First-principles data

Within DFT-LDA, V2IrRh5 [I4/mmm] is found to have a density of states within about 0.4 eV of the Fermi level of 0.748 states/eV per atom.

Within HSE, TiVPd8 [P4/m] is found to have a density of states within about 0.4 eV of the Fermi level of 0.484 states/eV per atom, a spin polarisation near the Fermi level of 24.40 %, a largest spin moment on one atom of 2.318 μB and an energy of mixing from TiPd4 and VPd4 in the I4/m structure of -76.00 meV/atom.

NiCu4 [I4/m] was studied in r²SCAN, where its density of states within about 0.4 eV of the Fermi level equals 0.472 states/eV per atom.

Within r²SCAN, SrZn2GeSi [Fmm2] is found to have a density of states within about 0.4 eV of the Fermi level of 0.174 states/eV per atom.

ordered V2Si0.25Ge0.75 [P422] (using the Mo8SiGe3 cell parameters) was studied in HSE, where its density of states within about 0.4 eV of the Fermi level equals 0.559 states/eV per atom.

Within rMS-RPBEl, fluorite-type AuIn2 is found to have a density of states within about 0.4 eV of the Fermi level of 0.331 states/eV per atom.

Within vdW-DF2, Sn2Te2Se [C2/m] is found to have a density of states within about 0.4 eV of the Fermi level of 0.670 states/eV per atom.

Nb6RhAu [Pm-3] was studied in r²SCAN, where its density of states within about 0.4 eV of the Fermi level equals 0.966 states/eV per atom, its shear modulus (Hill average) equals 85.80 GPa, its Young's modulus (Hill average) equals 225.8 GPa, its highest zone-centre vibration of the computed cell equals 278.9 cm⁻¹, its energy of mixing from Nb3Rh and Nb3Au in the Pm-3n structure equals -0.267 meV/atom and its Poisson's ratio (Hill average) equals 0.316.

Within HISS, Mn3Co [Pm-3m] (remark: doubtful) is found to have a density of states within about 0.4 eV of the Fermi level of 0.580 states/eV per atom.

Within r²SCAN, Co4AlIn2Ge [Pmmm] is found to have a density of states within about 0.4 eV of the Fermi level of 0.504 states/eV per atom, a spin polarisation near the Fermi level of -13.14 %, a highest zone-centre vibration of the computed cell of 292.1 cm⁻¹, a largest spin moment on one atom of 0.924 μB and an energy of mixing from Co4Al3Ge and Co4In3Ge in the Pmmm structure of 83.60 meV/atom.

Cu2GaS3 [Cm] was studied in MS0, where its density of states within about 0.4 eV of the Fermi level equals 0.502 states/eV per atom.

Within r²SCAN, Ca6AgAuIn4 [I4/mmm] is found to have a density of states within about 0.4 eV of the Fermi level of 0.493 states/eV per atom.